Calculated properties

* B1 MgO, Li_{Mg}-v_{O}, defect charge 0, spin state S = 1/2, local symmetry close to C_4v: PBEsol on HSE06 geometries net spin magnetization summed over all Li sites 0.08 electrons, net spin magnetization summed over all Mg sites 0.68 electrons, net spin magnetization summed over all O sites 0.24 electrons